Simulation summary

a collision-limit estimate on r2SCAN-D4//PBE0-D3(BJ) gives the gas-phase reaction Hf(CH2tBu)Cl3 → HfCl3 + CH2tBu (remark: not checked against measurements) a log10 of an upper bound on the high-pressure rate constant in s⁻¹ at 200 °C of -12.3, a log10 of an upper bound on the high-pressure rate constant in s⁻¹ at 300 °C of -6.7 and a log10 of an upper bound on the high-pressure rate constant in s⁻¹ at 400 °C of -2.8.
a collision-limit estimate on CCSD(T)//PBE0-D3(BJ) gives the gas-phase reaction Si(SiH3)(NMe2)3 → Si(SiH3)(NMe2)2 + NMe2 (remark: not checked against measurements) a log10 of an upper bound on the high-pressure rate constant in s⁻¹ at 200 °C of -22.7, a log10 of an upper bound on the high-pressure rate constant in s⁻¹ at 300 °C of -15.2 and a log10 of an upper bound on the high-pressure rate constant in s⁻¹ at 400 °C of -9.9.
a collision-limit estimate on r2SCAN-D4//PBE0-D3(BJ) gives the gas-phase reaction AlCl2Br → AlClBr + Cl (remark: not checked against measurements) a log10 of an upper bound on the high-pressure rate constant in s⁻¹ at 200 °C of -34.7, a log10 of an upper bound on the high-pressure rate constant in s⁻¹ at 300 °C of -25.7 and a log10 of an upper bound on the high-pressure rate constant in s⁻¹ at 400 °C of -19.4.
a collision-limit estimate on ωB97M-V//PBE0-D3(BJ) predicts that the gas-phase reaction [Sr(Me-amd)2]2 → 2 Sr(Me-amd)2 (Me-amd: N,N'-dimethylacetamidinato) (remark: not checked against measurements) has a log10 of an upper bound on the high-pressure rate constant in s⁻¹ at 200 °C of -2.0, a log10 of an upper bound on the high-pressure rate constant in s⁻¹ at 300 °C of 1.7 and a log10 of an upper bound on the high-pressure rate constant in s⁻¹ at 400 °C of 4.4.
a collision-limit estimate on ωB97M-V//PBE0-D3(BJ) predicts that the gas-phase reaction Zn(NH2)2 → Zn(NH2) + NH2 (remark: not checked against measurements) has a log10 of an upper bound on the high-pressure rate constant in s⁻¹ at 200 °C of -21.5, a log10 of an upper bound on the high-pressure rate constant in s⁻¹ at 300 °C of -14.7 and a log10 of an upper bound on the high-pressure rate constant in s⁻¹ at 400 °C of -9.9.
a collision-limit estimate on PBE0-D3(BJ) gives the gas-phase reaction IrCp(cod) → IrCp + cod (cod: 1,5-cyclooctadiene) (remark: not checked against measurements) a log10 of an upper bound on the high-pressure rate constant in s⁻¹ at 200 °C of -34.5, a log10 of an upper bound on the high-pressure rate constant in s⁻¹ at 300 °C of -24.9 and a log10 of an upper bound on the high-pressure rate constant in s⁻¹ at 400 °C of -18.1.
a collision-limit estimate on ωB97M(2)//PBE0-D3(BJ) gives the gas-phase reaction Zn(acac)2(NMe3) → Zn(acac)2 + NMe3 (acac: acetylacetonato) (remark: not checked against measurements) a log10 of an upper bound on the high-pressure rate constant in s⁻¹ at 200 °C of 11.7 and a log10 of an upper bound on the high-pressure rate constant in s⁻¹ at 300 °C of 12.7.
a collision-limit estimate on PBE0-D3(BJ) gives the gas-phase reaction GeMe3(SMe) → GeMe3 + SMe (remark: not checked against measurements) a log10 of an upper bound on the high-pressure rate constant in s⁻¹ at 200 °C of -17.1, a log10 of an upper bound on the high-pressure rate constant in s⁻¹ at 300 °C of -10.9 and a log10 of an upper bound on the high-pressure rate constant in s⁻¹ at 400 °C of -6.5.
a collision-limit estimate on CCSD(T)//PBE0-D3(BJ) gives the gas-phase reaction GaCl2(NCO) → GaCl2 + NCO (remark: not checked against measurements) a log10 of an upper bound on the high-pressure rate constant in s⁻¹ at 200 °C of -26.6, a log10 of an upper bound on the high-pressure rate constant in s⁻¹ at 300 °C of -18.7 and a log10 of an upper bound on the high-pressure rate constant in s⁻¹ at 400 °C of -13.2.
a collision-limit estimate on PBE0-D3(BJ) gives the gas-phase reaction CuCp(OH2) → CuCp + H2O (remark: not checked against measurements) a log10 of an upper bound on the high-pressure rate constant in s⁻¹ at 200 °C of 6.7, a log10 of an upper bound on the high-pressure rate constant in s⁻¹ at 300 °C of 8.3 and a log10 of an upper bound on the high-pressure rate constant in s⁻¹ at 400 °C of 9.5.
a collision-limit estimate on ωB97M(2)//PBE0-D3(BJ) gives the gas-phase reaction AsCl2(NMe2) → AsCl2 + NMe2 (remark: not checked against measurements) a log10 of an upper bound on the high-pressure rate constant in s⁻¹ at 200 °C of -9.5, a log10 of an upper bound on the high-pressure rate constant in s⁻¹ at 300 °C of -4.5 and a log10 of an upper bound on the high-pressure rate constant in s⁻¹ at 400 °C of -1.0.
a collision-limit estimate on CCSD(T)//PBE0-D3(BJ) predicts that the gas-phase reaction Sr(OMe)2 → Sr(OMe) + OMe (remark: not checked against measurements) has a log10 of an upper bound on the high-pressure rate constant in s⁻¹ at 200 °C of -25.5, a log10 of an upper bound on the high-pressure rate constant in s⁻¹ at 300 °C of -18.1 and a log10 of an upper bound on the high-pressure rate constant in s⁻¹ at 400 °C of -12.9.
a collision-limit estimate on PBE0-D3(BJ) predicts that the gas-phase reaction TaMe → Ta + Me (remark: not checked against measurements; spin-orbit coupling is treated only roughly) has a log10 of an upper bound on the high-pressure rate constant in s⁻¹ at 200 °C of -8.4, a log10 of an upper bound on the high-pressure rate constant in s⁻¹ at 300 °C of -4.3 and a log10 of an upper bound on the high-pressure rate constant in s⁻¹ at 400 °C of -1.4.
a collision-limit estimate on ωB97M(2)//PBE0-D3(BJ) predicts that the gas-phase reaction SbPhCl2 → SbCl2 + Ph (remark: not checked against measurements) has a log10 of an upper bound on the high-pressure rate constant in s⁻¹ at 200 °C of -13.3, a log10 of an upper bound on the high-pressure rate constant in s⁻¹ at 300 °C of -7.7 and a log10 of an upper bound on the high-pressure rate constant in s⁻¹ at 400 °C of -3.7.
a collision-limit estimate on ωB97M-V//PBE0-D3(BJ) predicts that the gas-phase reaction GaCl2(OMe) → GaCl2 + OMe (remark: not checked against measurements) has a log10 of an upper bound on the high-pressure rate constant in s⁻¹ at 200 °C of -19.8, a log10 of an upper bound on the high-pressure rate constant in s⁻¹ at 300 °C of -13.1 and a log10 of an upper bound on the high-pressure rate constant in s⁻¹ at 400 °C of -8.4.
a collision-limit estimate on r2SCAN-D4//PBE0-D3(BJ) gives the gas-phase reaction Ge(NMe2)2(OH)2 → Ge(NMe2)(OH)2 + NMe2 (remark: not checked against measurements) a log10 of an upper bound on the high-pressure rate constant in s⁻¹ at 200 °C of -8.9, a log10 of an upper bound on the high-pressure rate constant in s⁻¹ at 300 °C of -3.9 and a log10 of an upper bound on the high-pressure rate constant in s⁻¹ at 400 °C of -0.3.
a collision-limit estimate on ωB97M-V//PBE0-D3(BJ) gives the gas-phase reaction BMe2(OCH2CF3) → BMe2 + OCH2CF3 (remark: not checked against measurements) a log10 of an upper bound on the high-pressure rate constant in s⁻¹ at 200 °C of -43.5, a log10 of an upper bound on the high-pressure rate constant in s⁻¹ at 300 °C of -32.3 and a log10 of an upper bound on the high-pressure rate constant in s⁻¹ at 400 °C of -24.5.
a collision-limit estimate on r2SCAN-D4//PBE0-D3(BJ) predicts that the gas-phase reaction Ge(SiMe3)4 → Ge(SiMe3)3 + SiMe3 (remark: not checked against measurements) has a log10 of an upper bound on the high-pressure rate constant in s⁻¹ at 200 °C of -10.0, a log10 of an upper bound on the high-pressure rate constant in s⁻¹ at 300 °C of -4.5 and a log10 of an upper bound on the high-pressure rate constant in s⁻¹ at 400 °C of -0.6.
a collision-limit estimate on ωB97M(2)//PBE0-D3(BJ) gives the gas-phase reaction SnCl2(SMe2) → SnCl2 + Me2S (remark: not checked against measurements) a log10 of an upper bound on the high-pressure rate constant in s⁻¹ at 200 °C of 8.9, a log10 of an upper bound on the high-pressure rate constant in s⁻¹ at 300 °C of 10.5 and a log10 of an upper bound on the high-pressure rate constant in s⁻¹ at 400 °C of 11.6.
a collision-limit estimate on r2SCAN-D4//PBE0-D3(BJ) predicts that the gas-phase reaction MoO2H2 → MoO2H + H (remark: not checked against measurements) has a log10 of an upper bound on the high-pressure rate constant in s⁻¹ at 200 °C of -15.6, a log10 of an upper bound on the high-pressure rate constant in s⁻¹ at 300 °C of -9.9 and a log10 of an upper bound on the high-pressure rate constant in s⁻¹ at 400 °C of -5.9.
a collision-limit estimate on ωB97M-V//PBE0-D3(BJ) predicts that the gas-phase reaction NiF → Ni + F (remark: not checked against measurements; unsure, as CCSD(T) disagrees; a ground state's spin is unsure; the program warned about an electronic state) has a log10 of an upper bound on the high-pressure rate constant in s⁻¹ at 200 °C of -30.7, a log10 of an upper bound on the high-pressure rate constant in s⁻¹ at 300 °C of -22.6 and a log10 of an upper bound on the high-pressure rate constant in s⁻¹ at 400 °C of -17.0.
a collision-limit estimate on ωB97M(2)//PBE0-D3(BJ) gives the gas-phase reaction BaH2 → BaH + H (remark: not checked against measurements) a log10 of an upper bound on the high-pressure rate constant in s⁻¹ at 200 °C of -10.1, a log10 of an upper bound on the high-pressure rate constant in s⁻¹ at 300 °C of -5.6 and a log10 of an upper bound on the high-pressure rate constant in s⁻¹ at 400 °C of -2.5.
a collision-limit estimate on ωB97M-V//PBE0-D3(BJ) predicts that the gas-phase reaction Mo(C2H4)(CO)5 → Mo(CO)5 + C2H4 (remark: not checked against measurements) has a log10 of an upper bound on the high-pressure rate constant in s⁻¹ at 200 °C of 5.1, a log10 of an upper bound on the high-pressure rate constant in s⁻¹ at 300 °C of 7.4 and a log10 of an upper bound on the high-pressure rate constant in s⁻¹ at 400 °C of 8.9.
a collision-limit estimate on CCSD(T)//PBE0-D3(BJ) gives the gas-phase reaction TiF4(PMe3) → TiF4 + PMe3 (remark: not checked against measurements) a log10 of an upper bound on the high-pressure rate constant in s⁻¹ at 200 °C of 10.3, a log10 of an upper bound on the high-pressure rate constant in s⁻¹ at 300 °C of 11.6 and a log10 of an upper bound on the high-pressure rate constant in s⁻¹ at 400 °C of 12.5.